Computed values

Task: estimate the GGA-PBEsol result for Ba5Cd in C2/m.
Answer: theoretical band gap 0.00 eV

Task: estimate the GGA-PBEsol result for ordered Tl₂Se₂.₅Te₀.₅ in I4/m (2 GPa).
Answer: theoretical band gap 0.00 eV

Task: estimate the HSE result for the barium molybdenum tungsten oxide Ba₆MoWO₁₂ in R-3 (+1% biaxial strain parallel to (10-10)).
Answer: theoretical band gap 3.98 eV

Task: estimate the TM result for B19 VPt (uniaxially strained by +1.2% along [100]).
Answer: theoretical band gap 0.00 eV